Computed values

Fm-3m LiBr(110) on I4/mmm Ba2ZrO4(001), fit 2 by r²SCAN+rVV10 => W$_{sep}$ 0.673 J/m², minimum distance across the interface d$_{min}$ 1.81 Å, interface dipole 1.86 eV